DFT-r2SCAN gives Na3MgIr2O6 in C2/m a NN Ir–O separation of 2.05 Å, a NN Mg–O separation of 2.08 Å and a NN Na–O separation of 2.31 Å.
DFT-r2SCAN gives monoclinic IrY₂Si₂ in C2/m, No. 12 a NN Ir–Si separation of 2.41 Å and a NN Y–Si separation of 2.88 Å.
r²SCAN+rVV10 gives YSI in Pmmn a NN Y–S separation of 2.71 Å and a NN Y–I separation of 3.03 Å.
r²SCAN+rVV10 predicts that Rb3Pm2TmTe6 in C2/m has a NN Tm–Te separation of 3.07 Å, a NN Pm–Te separation of 3.16 Å and a NN Rb–Te separation of 3.59 Å.